DFT results

Compound	Case	Method	Remark	Quadrupole coupling C_Q of ¹⁷O [MHz]
amorphous InGaZnO4 (cooled at 270 K/ps)	O atom (bonded to 2 In and 2 Zn at 1.97 to 2.20 Å), defect-free, quenched sample 5	HSE06 on r2SCAN geometries	such values missed their lab check; a learned potential made the glass	-2.69